Relaxed structures from a DFT study of Ir on Si's site at the Lomer edge dislocation in Si (Fd-3m)

They can include metastable forms and reference structures, such as a clean host or a free molecule. Learned potentials proposed many of the starting structures, and made any amorphous part.

The defect in the dipole's cell (IrSi559, charge +1), relaxed in r2SCAN:
560
Lattice="19.118 -19.3038 -1.9265 19.1181 19.3038 1.9234 0 0 15.3992" pbc="T T T"
Si 19.201 -17.251 -0.001
Si 21.217 -15.867 -0.002
Si 17.392 -15.844 -0.004
Si 15.896 -11.682 -0.003
Si 19.628 -11.741 -0.002
Si 23.469 -11.732 -0.002
Si 12.108 -11.557 -0.015
Si 25.449 -10.367 -0.002
Si 10.195 -10.276 0.001
Si 14.051 -10.3 0.007
Si 17.785 -10.318 -0.001
Si 21.552 -10.345 -0.002
Si 8.273 -6.468 -0.001
Si 12.115 -6.468 -0.002
Si 15.824 -6.311 -0.001
Si 19.53 -6.194 -0.002
Si 23.397 -6.165 -0.002
Si 27.351 -6.033 -0.002
Si 31.275 -6.033 -0.002
Si 10.194 -5.235 0
Si 6.49 -5.02 0
Si 13.899 -5.02 -0.001
Si 17.577 -4.817 -0.001
Si 21.395 -4.806 -0.002
Si 25.289 -4.738 -0.003
Si 33.337 -4.738 -0.002
Si 29.313 -4.57 -0.002
Si 9.004 -1.243 -0.001
Si 11.385 -1.244 0
Si 5.412 -0.765 0
Si 14.976 -0.764 -0.001
Si 1.543 -0.711 0
Si 18.846 -0.711 -0.001
Si 22.718 -0.669 -0.002
Si 35.908 -0.669 -0.003
Si 26.663 -0.533 0.005
Si 31.964 -0.533 0.005
Si 18.852 -18.595 1.924
Si 17.577 -14.493 1.923
Si 21.393 -14.497 1.923
Si 19.528 -13.107 1.923
Si 23.395 -13.135 1.923
Si 15.831 -12.985 1.924
Si 10.195 -9.001 1.925
Si 14.047 -9.009 1.924
Si 17.783 -8.983 1.924
Si 21.552 -8.954 1.923
Si 25.45 -8.932 1.923
Si 29.313 -8.925 1.923
Si 8.261 -7.741 1.925
Si 12.128 -7.74 1.924
Si 15.894 -7.623 1.924
Si 19.628 -7.561 1.923
Si 23.47 -7.567 1.923
Si 27.376 -7.481 1.923
Si 10.194 -3.99 1.925
Si 6.584 -3.72 1.925
Si 13.805 -3.72 1.924
Si 17.387 -3.461 1.924
Si 21.214 -3.437 1.924
Si 25.162 -3.341 1.922
Si 33.465 -3.341 1.922
Si 29.314 -3.109 1.923
Si 8.505 -2.476 1.924
Si 11.883 -2.476 1.925
Si 4.987 -2.097 1.925
Si 15.402 -2.097 1.924
Si 19.196 -2.054 1.924
Si 23.055 -2.021 1.923
Si 35.571 -2.021 1.922
Si 27.058 -1.894 1.921
Si 31.569 -1.894 1.921
Si 7.94 1.896 1.925
Si 12.448 1.896 1.925
Si 3.94 2.021 1.925
Si 16.45 2.021 1.924
Si 20.307 2.052 1.924
Si 24.101 2.093 1.922
Si 34.526 2.094 1.92
Si 27.617 2.485 1.944
Si 31.01 2.484 1.945
Si 10.194 3.112 1.925
Si 6.045 3.344 1.925
Si 14.343 3.343 1.925
Si 18.291 3.437 1.924
Si 22.117 3.458 1.922
Si 25.694 3.723 1.918
Si 32.933 3.723 1.917
Si 29.314 4.012 1.95
Si 8.258 7.485 1.925
Si 12.131 7.484 1.924
Si 16.038 7.57 1.925
Si 19.88 7.562 1.924
Si 23.611 7.622 1.921
Si 27.401 7.745 1.91
Si 10.195 8.929 1.924
Si 14.058 8.936 1.924
Si 17.955 8.957 1.925
Si 21.723 8.986 1.924
Si 25.458 9.002 1.932
Si 23.683 12.993 1.924
Si 16.112 13.138 1.924
Si 19.977 13.109 1.924
Si 18.113 14.498 1.924
Si 21.929 14.486 1.924
Si 19.201 -17.252 3.849
Si 21.217 -15.867 3.849
Si 19.628 -11.741 3.848
Si 23.469 -11.732 3.848
Si 25.45 -10.368 3.848
Si 10.195 -10.276 3.849
Si 14.05 -10.3 3.841
Si 17.785 -10.317 3.849
Si 21.552 -10.345 3.848
Si 15.824 -6.311 3.849
Si 19.53 -6.194 3.848
Si 23.397 -6.165 3.848
Si 27.351 -6.033 3.848
Si 31.275 -6.034 3.848
Si 10.194 -5.235 3.849
Si 6.49 -5.02 3.85
Si 13.899 -5.02 3.849
Si 17.577 -4.817 3.849
Si 21.394 -4.806 3.848
Si 25.289 -4.737 3.848
Si 33.337 -4.738 3.848
Si 29.313 -4.57 3.848
Si 9.003 -1.243 3.849
Si 11.385 -1.244 3.85
Si 14.976 -0.764 3.849
Si 18.846 -0.711 3.849
Si 22.718 -0.669 3.849
Si 35.908 -0.669 3.847
Si 26.657 -0.55 3.848
Si 31.97 -0.55 3.848
Si 7.546 0.546 3.85
Si 12.841 0.546 3.849
Si 16.783 0.668 3.849
Si 20.655 0.709 3.849
Si 24.527 0.764 3.849
Si 34.1 0.765 3.847
Si 28.122 1.232 3.847
Si 30.504 1.232 3.849
Si 10.194 4.573 3.849
Si 6.169 4.741 3.849
Si 14.22 4.74 3.85
Si 18.115 4.806 3.849
Si 21.932 4.809 3.849
Si 25.596 5.001 3.849
Si 33.03 5.002 3.847
Ir 29.315 5.275 3.848
Si 8.232 6.037 3.849
Si 12.157 6.037 3.849
Si 16.112 6.168 3.849
Si 19.98 6.196 3.849
Si 23.678 6.318 3.849
Si 27.382 6.465 3.85
Si 31.247 6.467 3.846
Si 17.956 10.348 3.849
Si 21.724 10.321 3.849
Si 25.461 10.294 3.848
Si 14.058 10.371 3.849
Si 16.037 11.736 3.849
Si 19.879 11.742 3.849
Si 23.613 11.68 3.848
Si 12.131 11.823 3.849
Si 22.12 15.842 3.849
Si 18.294 15.867 3.849
Si 20.31 17.25 3.849
Si 17.392 -15.844 3.85
Si 15.896 -11.681 3.851
Si 12.108 -11.558 3.863
Si 8.273 -6.468 3.851
Si 12.116 -6.468 3.85
Si 5.412 -0.765 3.85
Si 1.543 -0.711 3.85
Si 3.605 0.668 3.85
Si 29.312 4.012 5.746
Si 18.852 -18.595 5.774
Si 17.584 -14.487 5.774
Si 21.397 -14.496 5.773
Si 19.535 -13.107 5.774
Si 23.398 -13.135 5.773
Si 15.832 -12.993 5.776
Si 10.195 -9.004 5.779
Si 14.042 -9.016 5.772
Si 17.783 -8.983 5.774
Si 21.552 -8.954 5.773
Si 25.45 -8.932 5.773
Si 29.313 -8.925 5.773
Si 8.261 -7.743 5.775
Si 12.127 -7.743 5.775
Si 15.89 -7.628 5.77
Si 19.628 -7.561 5.773
Si 23.47 -7.567 5.773
Si 27.376 -7.481 5.773
Si 10.194 -3.991 5.775
Si 6.584 -3.721 5.775
Si 13.805 -3.721 5.775
Si 17.387 -3.461 5.773
Si 21.214 -3.437 5.773
Si 25.161 -3.341 5.774
Si 33.465 -3.341 5.774
Si 29.313 -3.109 5.773
Si 8.505 -2.476 5.774
Si 11.883 -2.477 5.775
Si 4.987 -2.098 5.775
Si 15.401 -2.097 5.774
Si 19.197 -2.054 5.774
Si 23.055 -2.021 5.774
Si 35.571 -2.021 5.773
Si 27.058 -1.894 5.775
Si 31.569 -1.895 5.774
Si 7.94 1.896 5.775
Si 12.448 1.896 5.774
Si 3.94 2.021 5.775
Si 16.45 2.021 5.774
Si 20.306 2.052 5.774
Si 24.101 2.093 5.776
Si 34.525 2.094 5.774
Si 27.616 2.484 5.751
Si 31.009 2.485 5.752
Si 10.194 3.112 5.774
Si 6.045 3.344 5.774
Si 14.343 3.343 5.775
Si 18.29 3.437 5.775
Si 22.116 3.458 5.777
Si 25.693 3.722 5.78
Si 32.932 3.723 5.778
Si 8.258 7.485 5.774
Si 12.131 7.484 5.774
Si 16.038 7.57 5.774
Si 19.88 7.562 5.774
Si 23.611 7.622 5.776
Si 27.4 7.746 5.787
Si 10.195 8.928 5.774
Si 14.058 8.936 5.774
Si 17.956 8.957 5.774
Si 21.723 8.986 5.773
Si 25.457 9.003 5.765
Si 23.683 12.993 5.773
Si 16.112 13.138 5.774
Si 19.977 13.109 5.774
Si 18.113 14.497 5.774
Si 21.929 14.486 5.774
Si 19.203 -17.251 7.699
Si 21.218 -15.867 7.698
Si 17.395 -15.843 7.699
Si 15.897 -11.679 7.7
Si 19.631 -11.739 7.699
Si 23.471 -11.732 7.698
Si 12.127 -11.554 7.703
Si 25.45 -10.367 7.698
Si 10.195 -10.291 7.699
Si 14.052 -10.294 7.699
Si 17.786 -10.319 7.699
Si 21.554 -10.344 7.698
Si 8.273 -6.471 7.701
Si 12.116 -6.47 7.701
Si 15.822 -6.314 7.697
Si 19.53 -6.195 7.698
Si 23.397 -6.165 7.698
Si 27.351 -6.033 7.698
Si 31.275 -6.033 7.698
Si 10.194 -5.238 7.699
Si 6.49 -5.022 7.7
Si 13.899 -5.022 7.699
Si 17.576 -4.819 7.696
Si 21.394 -4.806 7.698
Si 25.289 -4.738 7.698
Si 33.337 -4.739 7.698
Si 29.313 -4.57 7.698
Si 9.003 -1.244 7.699
Si 11.385 -1.244 7.7
Si 5.412 -0.765 7.7
Si 14.976 -0.764 7.699
Si 1.543 -0.712 7.7
Si 18.845 -0.712 7.699
Si 22.718 -0.67 7.699
Si 35.908 -0.669 7.698
Si 26.662 -0.533 7.691
Si 31.964 -0.533 7.691
Si 7.546 0.546 7.7
Si 12.841 0.546 7.699
Si 3.605 0.668 7.7
Si 16.783 0.669 7.699
Si 20.655 0.709 7.699
Si 24.524 0.764 7.7
Si 34.102 0.765 7.699
Si 28.121 1.263 7.69
Si 30.505 1.263 7.691
Si 10.194 4.573 7.699
Si 6.171 4.741 7.699
Si 14.218 4.741 7.699
Si 18.11 4.807 7.699
Si 21.924 4.815 7.7
Si 25.603 5.024 7.702
Si 33.023 5.025 7.701
Si 29.313 5.25 7.696
Si 8.233 6.037 7.699
Si 12.156 6.037 7.699
Si 16.109 6.168 7.7
Si 19.974 6.196 7.7
Si 23.675 6.31 7.701
Si 27.386 6.47 7.705
Si 31.239 6.47 7.704
Si 17.956 10.348 7.699
Si 21.724 10.32 7.699
Si 25.465 10.288 7.696
Si 14.058 10.371 7.699
Si 16.038 11.735 7.699
Si 19.879 11.742 7.699
Si 23.617 11.675 7.694
Si 12.131 11.823 7.699
Si 22.12 15.842 7.699
Si 18.294 15.867 7.699
Si 20.31 17.249 7.699
Si 18.852 -18.594 9.623
Si 17.584 -14.486 9.623
Si 21.398 -14.496 9.623
Si 19.535 -13.107 9.623
Si 23.398 -13.135 9.623
Si 15.831 -12.992 9.624
Si 10.195 -9.011 9.624
Si 14.05 -9.008 9.624
Si 17.785 -8.983 9.624
Si 21.553 -8.953 9.623
Si 25.45 -8.932 9.623
Si 29.313 -8.924 9.623
Si 8.262 -7.747 9.625
Si 12.126 -7.747 9.624
Si 15.895 -7.623 9.624
Si 19.629 -7.561 9.623
Si 23.472 -7.566 9.624
Si 27.377 -7.48 9.623
Si 10.194 -3.992 9.624
Si 6.583 -3.721 9.624
Si 13.806 -3.721 9.624
Si 17.385 -3.464 9.623
Si 21.214 -3.437 9.623
Si 25.164 -3.335 9.62
Si 33.462 -3.336 9.62
Si 29.314 -3.105 9.621
Si 8.505 -2.477 9.624
Si 11.883 -2.478 9.624
Si 4.986 -2.098 9.625
Si 15.402 -2.097 9.623
Si 19.195 -2.056 9.623
Si 23.055 -2.021 9.624
Si 35.571 -2.02 9.622
Si 27.062 -1.885 9.62
Si 31.565 -1.885 9.62
Si 7.94 1.896 9.624
Si 12.448 1.896 9.624
Si 3.94 2.021 9.625
Si 16.449 2.021 9.624
Si 20.305 2.053 9.624
Si 24.1 2.098 9.624
Si 34.527 2.099 9.622
Si 27.62 2.485 9.621
Si 31.006 2.485 9.622
Si 10.194 3.112 9.624
Si 6.045 3.344 9.624
Si 14.343 3.343 9.624
Si 18.289 3.437 9.624
Si 22.113 3.46 9.625
Si 25.695 3.722 9.625
Si 32.931 3.723 9.624
Si 29.313 3.992 9.624
Si 8.258 7.485 9.624
Si 12.131 7.485 9.624
Si 16.036 7.571 9.624
Si 19.877 7.564 9.624
Si 23.61 7.624 9.624
Si 27.381 7.75 9.627
Si 10.195 8.929 9.624
Si 14.057 8.936 9.624
Si 17.953 8.958 9.625
Si 21.721 8.985 9.624
Si 25.455 9.009 9.623
Si 23.685 12.99 9.621
Si 16.112 13.138 9.625
Si 19.977 13.108 9.624
Si 18.113 14.498 9.624
Si 21.93 14.484 9.622
Si 19.203 -17.251 11.548
Si 21.218 -15.867 11.547
Si 17.395 -15.843 11.547
Si 15.897 -11.679 11.548
Si 19.631 -11.74 11.548
Si 23.471 -11.732 11.547
Si 12.127 -11.553 11.545
Si 25.45 -10.367 11.548
Si 14.052 -10.294 11.548
Si 17.786 -10.319 11.548
Si 21.553 -10.345 11.547
Si 8.273 -6.47 11.548
Si 12.116 -6.47 11.547
Si 19.53 -6.195 11.548
Si 23.399 -6.161 11.548
Si 27.352 -6.031 11.548
Si 31.275 -6.031 11.548
Si 10.194 -5.238 11.549
Si 6.49 -5.022 11.549
Si 13.899 -5.022 11.549
Si 21.394 -4.806 11.548
Si 25.292 -4.731 11.547
Si 33.334 -4.732 11.548
Si 29.313 -4.566 11.548
Si 9.003 -1.244 11.548
Si 11.385 -1.244 11.549
Si 5.412 -0.765 11.55
Si 14.976 -0.765 11.548
Si 1.543 -0.712 11.549
Si 18.846 -0.712 11.548
Si 22.72 -0.668 11.548
Si 35.907 -0.667 11.547
Si 26.663 -0.539 11.548
Si 31.964 -0.539 11.547
Si 7.546 0.545 11.549
Si 12.841 0.545 11.549
Si 3.605 0.668 11.55
Si 16.783 0.668 11.548
Si 20.655 0.709 11.548
Si 24.527 0.766 11.548
Si 34.1 0.767 11.547
Si 28.121 1.25 11.547
Si 30.505 1.25 11.548
Si 10.194 4.573 11.549
Si 6.171 4.742 11.549
Si 14.218 4.741 11.549
Si 18.11 4.808 11.549
Si 21.925 4.817 11.549
Si 25.605 5.025 11.548
Si 33.021 5.026 11.547
Si 29.313 5.246 11.547
Si 8.233 6.037 11.549
Si 12.156 6.037 11.549
Si 16.109 6.168 11.549
Si 19.973 6.196 11.549
Si 23.677 6.311 11.548
Si 27.39 6.471 11.548
Si 31.236 6.471 11.547
Si 17.954 10.349 11.55
Si 21.723 10.321 11.548
Si 25.457 10.295 11.548
Si 14.057 10.372 11.55
Si 19.878 11.742 11.549
Si 23.613 11.681 11.548
Si 12.131 11.824 11.55
Si 22.121 15.839 11.548
Si 18.293 15.867 11.549
Si 20.311 17.247 11.548
Si 10.195 -10.292 11.55
Si 15.823 -6.314 11.551
Si 17.576 -4.819 11.55
Si 16.036 11.737 11.55
Si 18.852 -18.594 13.473
Si 17.584 -14.488 13.472
Si 21.397 -14.496 13.472
Si 19.534 -13.107 13.472
Si 23.398 -13.135 13.472
Si 15.832 -12.993 13.471
Si 10.194 -9.004 13.47
Si 14.043 -9.015 13.475
Si 17.783 -8.984 13.473
Si 21.552 -8.954 13.472
Si 25.45 -8.932 13.472
Si 29.313 -8.924 13.472
Si 8.261 -7.743 13.474
Si 12.127 -7.743 13.473
Si 15.891 -7.628 13.478
Si 19.628 -7.561 13.473
Si 23.471 -7.566 13.472
Si 27.376 -7.48 13.472
Si 10.194 -3.991 13.473
Si 6.584 -3.721 13.474
Si 13.805 -3.72 13.473
Si 17.387 -3.46 13.473
Si 21.214 -3.436 13.473
Si 25.165 -3.334 13.475
Si 33.462 -3.335 13.476
Si 29.314 -3.105 13.474
Si 8.505 -2.476 13.474
Si 11.883 -2.477 13.474
Si 4.987 -2.098 13.475
Si 15.402 -2.097 13.473
Si 19.197 -2.054 13.473
Si 23.055 -2.02 13.473
Si 35.571 -2.02 13.472
Si 27.062 -1.885 13.475
Si 31.564 -1.885 13.475
Si 7.94 1.896 13.474
Si 12.448 1.895 13.474
Si 3.941 2.021 13.474
Si 16.449 2.021 13.473
Si 20.305 2.053 13.473
Si 24.1 2.098 13.473
Si 34.527 2.099 13.471
Si 27.62 2.485 13.473
Si 31.006 2.484 13.474
Si 10.194 3.112 13.474
Si 6.045 3.344 13.474
Si 14.343 3.343 13.474
Si 18.289 3.437 13.474
Si 22.113 3.46 13.473
Si 25.695 3.722 13.471
Si 32.931 3.722 13.47
Si 29.313 3.992 13.471
Si 8.258 7.485 13.474
Si 12.131 7.484 13.474
Si 16.036 7.571 13.474
Si 19.877 7.563 13.474
Si 23.61 7.624 13.472
Si 27.381 7.75 13.469
Si 10.195 8.929 13.474
Si 14.057 8.936 13.474
Si 17.954 8.957 13.474
Si 21.721 8.985 13.473
Si 25.455 9.009 13.473
Si 23.684 12.99 13.475
Si 16.109 13.142 13.474
Si 19.977 13.108 13.474
Si 18.113 14.498 13.474
Si 21.93 14.484 13.475
Si 7.546 0.546 15.399
Si 12.841 0.546 15.399
Si 3.605 0.668 15.4
Si 16.783 0.669 15.398
Si 20.655 0.71 15.398
Si 24.525 0.765 15.396
Si 34.102 0.765 15.395
Si 28.122 1.263 15.405
Si 30.505 1.263 15.405
Si 10.194 4.573 15.399
Si 6.171 4.741 15.399
Si 14.218 4.74 15.399
Si 18.11 4.807 15.399
Si 21.924 4.815 15.398
Si 25.603 5.024 15.394
Si 33.023 5.025 15.393
Si 29.314 5.25 15.399
Si 8.233 6.037 15.399
Si 12.156 6.037 15.399
Si 16.109 6.168 15.399
Si 19.974 6.196 15.398
Si 23.675 6.31 15.396
Si 27.387 6.469 15.391
Si 31.24 6.47 15.39
Si 17.955 10.348 15.399
Si 21.724 10.321 15.398
Si 25.465 10.287 15.4
Si 14.058 10.371 15.399
Si 16.037 11.736 15.399
Si 19.879 11.742 15.399
Si 23.617 11.675 15.402
Si 12.131 11.823 15.399
Si 22.119 15.843 15.399
Si 18.293 15.868 15.399
Si 20.31 17.25 15.398
